When tetragonal BiSrKIBr (space group P4/nmm) is calculated with r2SCAN, the optical transmission window width above the lowest-energy plasmon is 0.49 eV, the energy width of the hyperbolic regime is 1.89 eV, the C* (CIE L*C*h) is 54, the CIELAB L* is 63, the redness (a*) is 30 and the CIELAB b* is 45.